DFT results

r²SCAN ΔSCF run on low-density amorphous InGaZnO4 (5.53 g/cm³), O atom (neighbours Ga at 1.84 Å (which has 4 O), Ga at 1.88 Å (4 O), Zn at 1.99 Å (4 O); 2.56 Å from the defect) at an O vacancy holding one H (charge +1; as H on metal; the missing O was bonded to 1 In, 1 Ga and 1 Zn; nearest metals Zn at 1.9 Å, In at 2.1 Å, Ga at 2.7 Å, Zn at 3.4 Å and Zn at 3.4 Å) (remark: not checked against measurements; a learned potential made the glass; includes a lasting rearrangement of the glass; without the cell's charged background, about 0.2 eV higher per unit of positive charge) finished: O 1s core-level binding energy shift relative to the O average in the defect-free film = 1.11 eV